With r²SCAN, we obtain for Fe$_{7}$Hf$_{4}$Si$_{6}$ [Im$\bar{3}$m] a net spin moment (with spin-orbit coupling) of 5.35 μB per formula unit. With r2SCAN+U, we obtain for LiMn$_{2}$O$_{6}$Sb [R3] a net spin moment (with spin-orbit coupling) of 8.00 μB per formula unit. With r²SCAN, we obtain for IrMg$_{2}$Zr [F$\bar{4}$3m] a net spin moment (with spin-orbit coupling) of 0.00 μB per formula unit. With r²SCAN, we obtain for Fe$_{12}$Hf$_{2}$P$_{7}$ [P$\bar{6}$] a net spin moment (with spin-orbit coupling) of 0.27 μB per formula unit. With r²SCAN, we obtain for InNi$_{2}$Pt [I$\bar{4}$m2] a net spin moment (with spin-orbit coupling) of 0.96 μB per formula unit. Calculations on BiLaSr [P4/nmm] with r2SCAN+rVV10 yield a net spin moment (with spin-orbit coupling) of 0.14 μB per formula unit. Calculations on TaMoNi14 [P4/mmm] with r²SCAN yield a net spin moment (with spin-orbit coupling) of 4.06 μB per formula unit. With r²SCAN, we obtain for Ba$_{7}$O$_{15}$Ta$_{3}$ [P1] a net spin moment (with spin-orbit coupling) of 1.00 μB per formula unit.